| Compound | System | Method | Remark | Result |
|---|---|---|---|---|
| perovskite-structured SrSnO3 | pseudomorphic (001) layer, equibiaxial strain -3%, crystal symmetry I4/mcm, pseudocubic axis convention a ≤ b | PBEsol on r2SCAN+rVV10 geometries | not checked against measurements | mean Born dynamical charge of strontium in the a direction 2.44 e; average Sr Born charge Z* parallel to b 2.44 e; average dynamical effective charge of strontium in the c direction 2.76 e; mean Born dynamical charge of tin in the a direction 4.18 e; average Sn Born charge Z* parallel to b 4.18 e; average dynamical effective charge of tin in the c direction 4.37 e |
| perovskite SrZrO3 | (111) film at +2% biaxial strain, space group P21/c, pseudocubic axes a ≤ b ≤ c | PBEsol on r2SCAN+rVV10 geometries | not checked against measurements | mean Born dynamical charge of strontium in the a direction 2.50 e; average Sr Born charge Z* parallel to b 2.50 e; average dynamical effective charge of strontium in the c direction 2.46 e; mean Born dynamical charge of zirconium in the a direction 5.95 e; average Zr Born charge Z* parallel to b 5.95 e; average dynamical effective charge of zirconium in the c direction 5.95 e |
| Sr2TiO4 member of the Ruddlesden-Popper homologous series | (001) film clamped to the lattice of SrMoO3, space group Fmm2, the ideal Ruddlesden-Popper cell's axes a ≤ b | PBEsol on r2SCAN+rVV10 geometries | not checked against measurements | mean Born dynamical charge of strontium in the a direction 2.36 e; average Sr Born charge Z* parallel to b 2.36 e; average dynamical effective charge of strontium in the c direction 2.74 e; mean Born dynamical charge of titanium in the a direction 6.71 e; average Ti Born charge Z* parallel to b 6.71 e; average dynamical effective charge of titanium in the c direction 5.33 e |
| perovskite (SrTiO3)_4 containing 1 Sr-site La and 1 Ti-site Al | lowest arrangement found, (111) film at -2% biaxial strain, space group P1, pseudocubic axes a ≤ b ≤ c | PBEsol on r2SCAN+rVV10 geometries | not checked against measurements; for one orientation of the dopants | mean Born dynamical charge of strontium in the a direction 2.58 e; average Sr Born charge Z* parallel to b 2.53 e; average dynamical effective charge of strontium in the c direction 2.66 e; mean Born dynamical charge of lanthanum in the a direction 4.09 e; average La Born charge Z* parallel to b 4.40 e; average dynamical effective charge of lanthanum in the c direction 4.32 e |
| perovskite-structured SrHfO3 | pseudomorphic (001) layer, equibiaxial strain -1%, crystal symmetry P21/m, pseudocubic axis convention a ≤ b | PBEsol on r2SCAN+rVV10 geometries | not checked against measurements | mean Born dynamical charge of strontium in the a direction 2.51 e; average Sr Born charge Z* parallel to b 2.46 e; average dynamical effective charge of strontium in the c direction 2.56 e; mean Born dynamical charge of hafnium in the a direction 5.74 e; average Hf Born charge Z* parallel to b 5.75 e; average dynamical effective charge of hafnium in the c direction 5.66 e |
| perovskite-structured SrTiO3 | (111) film at +3% biaxial strain, space group Cc, pseudocubic axes a ≤ b ≤ c | PBEsol on r2SCAN+rVV10 geometries | not checked against measurements | mean Born dynamical charge of strontium in the a direction 2.56 e; average Sr Born charge Z* parallel to b 2.56 e; average dynamical effective charge of strontium in the c direction 2.56 e; mean Born dynamical charge of titanium in the a direction 6.25 e; average Ti Born charge Z* parallel to b 6.42 e; average dynamical effective charge of titanium in the c direction 6.43 e |
| perovskite SrTiO3 with 1 Zn and 2 Nb both substituting for Ti per 4 formula units | most stable configuration found, fully relaxed, P1 symmetry, pseudocubic a ≤ b ≤ c | PBEsol on r2SCAN+rVV10 geometries | not checked against measurements | mean Born dynamical charge of strontium in the a direction 2.55 e; average Sr Born charge Z* parallel to b 2.58 e; average dynamical effective charge of strontium in the c direction 2.59 e; mean Born dynamical charge of niobium in the a direction 6.94 e; average Nb Born charge Z* parallel to b 6.90 e; average dynamical effective charge of niobium in the c direction 6.88 e |
| perovskite SrTiO3 with 1 Mg and 1 W both substituting for Ti per 4 formula units | most favorable arrangement found, cell and ions relaxed, space group P-1, referred to pseudo-cubic axes a ≤ b ≤ c | PBEsol on r2SCAN+rVV10 geometries | not checked against measurements; its symmetry isn't settled | mean Born dynamical charge of strontium in the a direction 2.54 e; average Sr Born charge Z* parallel to b 2.54 e; average dynamical effective charge of strontium in the c direction 2.61 e; mean Born dynamical charge of titanium in the a direction 7.03 e; average Ti Born charge Z* parallel to b 7.03 e; average dynamical effective charge of titanium in the c direction 5.83 e |